Calculated properties

| compound | symmetry | method | result |
|---|---|---|---|
| orthorhombic MoO₁₄Sr₆Ti₃ | Pmm2, No. 25 | r2SCAN+U | maximum sphere-projected spin moment 0.99 μB |
| cubic RhSiV₆ | Pm3̄, No. 200 | DFT (r2SCAN) | average Bader volume of V 11.1 Å^3; average Bader volume of Rh 20.1 Å^3; average Bader volume of Si 17.9 Å^3 |
| tetragonal HfLaPt | P4/nmm, No. 129 | DFT (r2SCAN) | C11 147 GPa; C12 61.8 GPa; C13 74.7 GPa; C33 153 GPa; C44 14.4 GPa; C66 41.5 GPa |
| monoclinic I₄InNaRb₂ | P2/m, No. 10 | r2SCAN+SOC | valence-band spin-splitting energy 0.00 meV; valence-band linear Rashba/Dresselhaus spin-splitting coefficient 0.00 eV Å; conduction-electron spin splitting 0.00 meV; spin-splitting strength α in the conduction band 0.00 eV Å |
| tetragonal LaMg₂Sr | P4/mmm, No. 123 | DFT (r2SCAN) | imaginary dielectric function ε2 (interband only) at 3 eV 9.0; imaginary dielectric function ε2 (interband only) at 5 eV 3.0 |
| monoclinic FeIrTe₄ | P2₁/c, No. 14 | DFT (r2SCAN) | net spin moment 0.48 Bohr magnetons per atom |
| langasite-type Al₃Ca₃NbO₁₄Si₂ | - | DFT (r2SCAN) | hydrostatic pressure coefficient of the energy gap 14.2 meV/GPa; computed dE_g/d ln V -1.58 eV; computed hydrostatic deformation potential of the lowest direct gap (dE/d ln V) -1.26 eV; hydrostatic bulk modulus 111 GPa |
| tetragonal AuHfSc | P4mm, No. 99 | DFT (r2SCAN) | electronic density of states at the Fermi level N(EF) 0.70 per eV per atom |
| monoclinic Nb₂NiS₄Se₂ | C2/m, No. 12 | hybrid DFT (HSE06) | computed bandgap 0.09 eV |
| TiNi6Sn | P4/mmm | hybrid DFT (HSE06) | computed bandgap 0.00 eV |
| monoclinic As₂FrNbO₈ | C2/m, No. 12 | hybrid DFT (HSE06) | computed bandgap 4.23 eV |
| monoclinic CuO₄PTl | C2/c, No. 15 | DFT (r2SCAN) | hydrostatic pressure coefficient of the energy gap -23.5 meV/GPa; computed dE_g/d ln V 0.56 eV; computed hydrostatic deformation potential of the lowest direct gap (dE/d ln V) 0.82 eV; d(log moment)/d(log volume) 0.09; hydrostatic bulk modulus 23.9 GPa |